First-principles data

scalar-relativistic r2SCAN predicts that an isolated neutral He–V atom pair (head-on approach along the lowest potential curve found, at the stated c.m. energy) (remark: not checked against measurements) has a distance of closest approach r_0 at E = 300 eV of 0.3665 Å, a distance of closest approach r_0 at E = 1000 eV of 0.2132 Å and a distance of closest approach r_0 at E = 3000 eV of 0.1107 Å. RPBE//r2SCAN+rVV10 gives O/Ge(100), coverage 6.3 O nm⁻², adsorbed on the clean p(2×2) buckled-dimer reconstruction (surface area of 1.28 nm² per cell) (remark: a rebuilt layer, which a real surface needn't reach; r2SCAN+rVV10 missed its lab check on level shifts) a ΔE_vac vs. the unmodified surface (referenced to the potential deep in the slab) of 0.44 eV. r²SCAN gives migration of the Al(Si)–V(Si) pair in 4H-silicon carbide in P6_3mc, #186 (path: the lowest for long-range travel within one plane, charge -1) (remark: the pair may not be bound; not checked against measurements) a migration barrier of 4.68 eV. r2SCAN ΔSCF on r2SCAN+rVV10 geometries predicts that a surface Hf atom (bonded to 6 O and H, and to C of the adsorbate; 1.5 Å below the adsorbate-free surface's top heavy atom; one of 2 alike) beside intact adsorbed AlMe3 on hydroxylated monoclinic HfO2(-111), with 2.3 terminal OH and 2.3 bridging OH per nm² (coverage 0.76 per nm²) (remark: its lab check passed, but had no case like this; less sure for a transition metal in a compound) has a binding energy offset of the hafnium 4f7/2 photoemission peak from the substrate's own peak of 0.02 eV, a Hf 4f7/2 CLS in the initial-state approximation, relative to the substrate peak of -0.02 eV and a final-state (screening) contribution to the Hf 4f7/2 binding energy shift from the substrate line of 0.04 eV. B2GP-PLYP-D3(BJ)//ωB97X-D3(BJ) gives the gas-phase dissociative electron attachment e⁻ + Te(SiMe3)F → TeF⁻ + SiMe3 (remark: not checked against measurements) an E_th (thermochemical, 0 K) of 0.77 eV. r2SCAN+rVV10 predicts that Gd,F-codoped monoclinic HfO2 (P21/c) with Gd on 3.12% of cation sites and F on 1.56% of anion sites (fully relaxed, single Hf31GdO63F SQS) (remark: not checked against measurements) has an arithmetic mean of the Voigt and Reuss bulk moduli of 188 GPa and a Hill-averaged shear modulus of 102 GPa. harmonic transition-state theory on RPBE//rev-vdW-DF2 gives the reaction SiH3Cl* → SiH2Cl* + H* on Si-terminated tetragonal MoSi2(112) precovered with 12.1 O per nm² (1.24 nm² cell) (remark: the layer has a lower arrangement that the search missed; the surface itself rearranges; may include a further rebuilding of the surface) a log10 of the reactive sticking coefficient at 300 °C, neglecting site blocking by the layer of -16.3. r2SCAN+rVV10//rev-vdW-DF2 gives MoO2Br2 on Mo(110) with 3.6 preadsorbed Br atoms per nm² (in-plane cell area 1.12 nm²) (remark: the same calculation in rev-vdW-DF2 missed its lab check on clean surfaces; the layer rearranges into a higher form than its reference, and a lower one may exist; it may split as it lands) an E_ad (negative = bound) of -5.49 eV and a ΔE_ads relative to the clean surface (positive = weaker adsorption) of 0.55 eV. r2SCAN+rVV10//rev-vdW-DF2 predicts that Si2H6 adsorption on Ni-terminated δ-Ni2Si(100), axes ordered b < a < c (remark: the same calculation in rev-vdW-DF2 missed its lab check on binding energies) has a Gibbs adsorption energy within the harmonic approximation at 200 °C and 10 Pa of -2.16 eV, a Gibbs adsorption energy within the harmonic approximation at 300 °C and 10 Pa of -1.88 eV and a Gibbs adsorption energy within the harmonic approximation at 400 °C and 10 Pa of -1.60 eV. rev-vdW-DF2 gives the dissociation of adsorbed Al(N(CH3)2)2I into adsorbed Al(N(CH3)2)2 and I on Al-terminated Al3Ta(110) (remark: this method puts whole depositions too far uphill) an energy change of the surface reaction, each species adsorbed on its own of 0.48 eV. r²SCAN predicts that a Ga atom (neighbours O at 1.79, 1.83 and 1.86 Å; nearest metal Zn at 2.69 Å; 1.68 Å from the defect) with the most spin in its sphere at an O vacancy (charge +1; the missing O was bonded to 2 Ga and 1 Zn; nearest metals Ga at 1.7 Å, Ga at 1.9 Å, Zn at 2.6 Å, Zn at 2.8 Å and Ga at 3.3 Å) in amorphous ternary oxide containing gallium and zinc in a mole ratio of 1 to 1 (remark: a learned potential made the glass; it may ionize in a larger cell; this form is never the stable one in HSE06) has a s-projected atomic spin population (PAW sphere) of 0.073 electrons, a p-orbital spin population in the atom's PAW sphere of 0.080 electrons and a d component of the site-projected spin magnetisation (PAW sphere) of 0.011 electrons. r2SCAN+rVV10 gives aniline adsorbed on AlN(0001), with NH2 on three in four of the top Al atoms and NH3 on the rest (coverage 1.00 × 10¹⁴ cm⁻², molecular state) (remark: the slab has an unscreened polarization field) a net Bader charge of the adsorbate of 0.01 e and an adsorption-induced vacuum level shift of 0.62 eV. LAK on r2SCAN geometries predicts that an O atom (bonded to 4 In; 2.72 Å from the defect) at an O vacancy (charge 0; the missing O was bonded to 4 In; nearest metals In at 1.6 Å, In at 1.8 Å, In at 2.4 Å, In at 2.5 Å and In at 3.7 Å) in amorphous In2O3 (remark: such values missed their lab check; a learned potential made the glass) has a ¹⁷O quadrupolar coupling constant C_Q of -3.86 MHz. r2SCAN with a full core hole predicts that an O atom (of a hydroxyl; neighbours Zn at 1.99 Å (which has 5 O), Ga at 2.07 Å (5 O), In at 2.24 Å (6 O); H at 1.025 Å; 1.03 Å from the defect) at interstitial H (charge +1; as a hydroxyl; nearest metals Zn at 2.3 Å, In at 2.6 Å, Ga at 2.7 Å, In at 2.7 Å and In at 2.9 Å) in amorphous InGaZnO_x (In/Ga/Zn molar ratio 4/1/1) (convolved with a 1 eV broadening function, energies calibrated on the observed peak of ZnO) (remark: not checked against measurements; a learned potential made the glass; includes a lasting rearrangement of the glass) has a peak absorption cross section at the oxygen K edge (1st peak out of 2) of 0.63 Mb and an O K-edge XANES peak height (absolute cross section, 2nd of 2 peaks) of 1.29 Mb. r²SCAN predicts that the metal atom (of those within 4 Å) whose 1s level changes most at an O vacancy (charge +2) in amorphous ternary oxide containing indium and zinc in a mole ratio of 1 to 1 (remark: such values missed their lab check; a learned potential made the glass; some sites include a lasting rearrangement of the glass) has a zinc-67 quadrupolar coupling magnitude C_Q averaged across 9 sites where the atom is zinc of 36.6 MHz, a minimum absolute nuclear quadrupole coupling constant C_Q of zinc-67 among 9 sites where that atom is zinc of 10.1 MHz, a highest absolute value of C_Q(⁶⁷Zn) across 9 Zn-occupied sites of 54.9 MHz, a SD (1σ) of abs(C_Q) for ⁶⁷Zn over 9 Zn sites of 17.5 MHz, a size of the quadrupole coupling C_Q of ⁶⁷Zn (mean over the 3 sites where it's bonded to 3 O) of 53.8 MHz and a size of the quadrupole coupling C_Q of ⁶⁷Zn (mean over the 6 sites where it's bonded to 4 O) of 27.9 MHz. HSE06-D3(BJ) on r2SCAN+rVV10 geometries predicts that a parallel bilayer of SnS2 on GaSe midway between AbbA BcA and AbbA CaB stacking (sites lettered from the bottom, anions in capitals, strained to a common lattice) (remark: not checked against measurements) has a potential step (top vacuum minus bottom vacuum) of -26.3 mV. r2SCAN + T-matrix and Boltzmann transport gives substitutional H on the O site (H(O)) in wurtzite zinc oxide (charge state +1, free-carrier scattering neglected, defect concentration 1 × 10²⁰ cm⁻³) (remark: this method missed its lab check on dopants that give free carriers; the longest shear waves are probably too slow; rough, as an atom is too loosely held to be harmonic) an average mass-only phonon-defect scattering rate at 0.5 THz of 0.00063 ns⁻¹ and an average mass-only phonon-defect scattering rate at 1 THz of 0.0086 ns⁻¹. ωB97M-V//ωB97X-D3(BJ) gives the gas-phase ion-pair formation e⁻ + MoCl(OEt) → MoCl⁻ + OEt⁺ (rearranged) + e⁻ (remark: not checked against measurements; a ground state's spin is unsure) an E_th (thermochemical, 0 K) of 8.66 eV. HSE06 ΔSCF on r2SCAN geometries gives a Ga atom (neighbours O at 1.83, 1.90, 1.95 and 2.05 Å; H at 1.70 Å; nearest metal Zn at 2.90 Å; 1.7 Å from the defect) at interstitial H (charge -1; as H on metal; nearest metals Ga at 1.7 Å, Zn at 1.9 Å, Ga at 2.4 Å, Ga at 2.6 Å and Ga at 3.2 Å) in amorphous InGaZnO4 (cooled at 3 K/ps) (remark: not checked against measurements; a learned potential made the glass; usually not the lowest form at this charge; without the cell's charged background, about 0.2 eV higher per unit of positive charge) a Ga 2p binding energy relative to the average for gallium in the defect-free film of -0.25 eV. optB88-vdW//r2SCAN+rVV10 predicts that (2,4-dimethylpentadienyl)(ethylcyclopentadienyl)ruthenium adsorbed on a full inhibitor layer of acetylacetone (enol) (bound by Hacac → C5H7O2* + ½ H2; 2.5 per nm²), less one molecule per cell, on bare Ru(0001) (1.57 nm² cell) (remark: not checked against measurements) has a molecular adsorption energy (negative if bound) of -1.17 eV. optB88-vdW//rev-vdW-DF2 gives CCCC on Si-terminated RhSi(011) in the MnP structure, indexed with b < a < c (remark: the same calculation in rev-vdW-DF2 missed its lab check) a formation energy with CH4(g) and H2(g) as reference states of 7.97 eV. ωB97X-D3(BJ) predicts that the gas-phase reaction CH3CH2SH + SiCl(OSiH3)3 → HCl + Si(OSiH3)3(SCH2CH3) (second reactant: a molecular model of a chloride; surface modeled: silica) has a H–S bond distance (reacting bond, first reactant) of 1.34 Å, a Mayer bond order (MBO) of the reactive H–S bond in the first reactant of 0.97, a d(Si–Cl) of the reacting bond in the second reactant of 2.06 Å, a Mayer bond order in reactant 2 of the Si–Cl bond involved in the reaction of 1.12 and a Si Hirshfeld charge (reaction site, second reactant) of 0.57 e. r2SCAN on r2SCAN+rVV10 geometries gives a surface O atom (bonded to H and Zr, and to Hf of the adsorbate; 0.8 Å above the adsorbate-free surface's top heavy atom) beside reacted Hf(NEtMe)4 (turned into C12H33HfN4 (with H from the slab, on O and Zr)) on hydroxylated m-ZrO2(-111) at a bridging OH coverage of 4.5 nm⁻² (surface coverage 0.75 nm⁻²) (remark: other products may be lower) a Bader charge on O in the ground state of -1.36 e and a Q_Bader of O (final state, incl. core-hole charge) of -1.02 e. rev-vdW-DF2 gives the band of the antisymmetric N-C stretch of CH3 bonded to N (mixed with the skeletal bend at Si bonded to two C and two N; rock of CH3 bonded to N; one mode per cell) at the reacting site after the step N-H* + SiMe3(NMe2) → N-SiMe2(NMe2)* + CH4 on β-Si3N4(0001) functionalized with NH2 at 6.0/nm² and NH at 6.0/nm² (in-plane cell area of 1.5 nm²) (remark: not checked against measurements; the product may have lower forms) an IR band intensity per simulation cell (electric field along the surface normal) of 3.7 km/mol. transition-state theory on r2SCAN+rVV10 predicts that the reaction Si-N + H2O → Si-OH + H-N of one molecule with one Si-N bond in Si4O5N2 (amorphous) (for one typical Si–N bond of length 1.76 Å, Si bound to 3 O and 1 N, departing N bound to 3 Si, Si–N–Si angles of 111° and 119° to this bond) (remark: not checked against measurements; a learned potential made the glass; the highest of 2 saddles; no tunnelling or back reaction) has a decadic logarithm of the kinetic prefactor in s⁻¹ with the zero-point vibrational term at 900 °C of 11.7. RPBE//rev-vdW-DF2 gives the reaction Ni(iPr-dad)2* → Ni(CH3CH(CH3)NCHCHNC(CH3)CH3)(iPr-dad)* + H* on Al/Ni-terminated NiAl(110) (iPr-dad: 1,4-diisopropyl-1,4-diazabutadiene) an E_a,app (from the gas-phase reactant) of 1.44 eV. PBEsol on rescaled r2SCAN geometries gives a substrate-free layer, 0.76 nm thick, parallel to the (100) plane of rhodium in Fm-3m, #225 (slab of 4 atomic layers, ordered O adlayer (6.9 atoms/nm²) on the top surface, 300 K, transport along [001]) (remark: not checked against measurements; for the clean film: functionals differ widely on its moments) a G_bal/G_bal,clean along the same crystal direction of 0.594. B2GP-PLYP-D3(BJ)//ωB97X-D3(BJ) gives dissociative electron ionisation of an isolated SnF2(NH2) molecule into SnF2⁺, neutral NH2 and 2 outgoing electrons (remark: not checked against measurements) an E_th (thermochemical, 0 K) of 12.09 eV. transition-state theory on RPBE//r2SCAN+rVV10 gives the etch step (*Ge)SiCl3 + Cl(g) → *Ge• + SiCl4(g) (Cl• breaking the last Si-Ge back bond, from the Si side; once the site has reacted with 2 Cl2; Ge in place of two of the site's Si neighbours) on Si(100)-(2×1), with one Cl on each dimer atom (1.18 nm² cell) (remark: r2SCAN+rVV10 missed its lab check on barriers; includes the strain of a crowded layer; semilocal DFT tends to lower or remove radicals' barriers; without the halogen atom's spin-orbit coupling) a lg(r/s⁻¹) per free surface site at 25 °C, starting from the gas at a pressure of 1 Torr of 0.3, a lg(r/s⁻¹) per free surface site at 250 °C, starting from the gas at a pressure of 1 Torr of 2.2 and a lg(r/s⁻¹) per free surface site at 600 °C, starting from the gas at a pressure of 1 Torr of 3.2. RPBE on rescaled r2SCAN geometries predicts that a freestanding [100]-oriented nanowire, 0.87 nm in diameter, of PtAl intermetallic in P2_13, #198 (20 atoms per unit cell, composition Al10Pt10) has an electronic density of states at the Fermi energy, N(E_F) of 0.269 states/(eV atom). r2SCAN ΔSCF gives an O atom (neighbours Ga at 1.84 Å (which has 5 O), Ga at 1.88 Å (5 O), Ga at 1.95 Å (4 O); 2.47 Å from the defect) at an O vacancy holding one H (charge -1; as H on metal; the missing O was bonded to 3 Ga; nearest metals Ga at 2.1 Å, Ga at 2.2 Å, Ga at 2.3 Å, Ga at 3.1 Å and Ga at 3.7 Å) in amorphous ternary oxide containing indium and gallium in a mole ratio of 1 to 5 (remark: not checked against measurements; a learned potential made the glass; metals trap two of the electrons, and in HSE06 such forms are almost never as stable as charge +1; includes a lasting rearrangement of the glass; without the cell's charged background, about 0.2 eV higher per unit of positive charge) an O 1s binding energy relative to the average for oxygen in the defect-free film of -0.04 eV. r²SCAN predicts that wz-GaN:Zn,Si with 4.17% Zn and 4.17% Si as percentages of all cation sites (0 GPa, one Ga44Zn2Si2N48 quasirandom supercell, spatially uniform +P to −P switching through P6_3/mmc) (remark: not checked against measurements) has a ferroelectric switching barrier of 492.1 meV per formula unit, an energy of the polarization-reversed state with respect to the starting state, for a fixed dopant arrangement of 0.2 meV per formula unit and a ½ΔP on switching, c-axis component of 134.3 μC/cm².